Calculated properties

| compound | space group | system | method | remark | Seebeck coefficient at 300 K and a carrier concentration of 1e+18 cm⁻³ [μV K⁻¹] | Seebeck coefficient at 300 K and a carrier concentration of 1e+19 cm⁻³ [μV K⁻¹] | Seebeck coefficient at 300 K and a carrier concentration of 1e+20 cm⁻³ [μV K⁻¹] |
|---|---|---|---|---|---|---|---|
| Ag₂GaAlO₄ | I-4 | CB electrons | r2SCAN+SOC | The undoped crystal's own electrons and holes change the coefficient by 10 μV/K or more up to 10¹⁸ per cm³ at 900 K, and the second set's often at heavier doping and lower temperature too. Those values hang on the gap, and on giving electrons and holes the same relaxation time. r2SCAN usually makes a gap too narrow. HSE06 gives these bands a gap of 1.95 eV | -341 | -158 | -45 |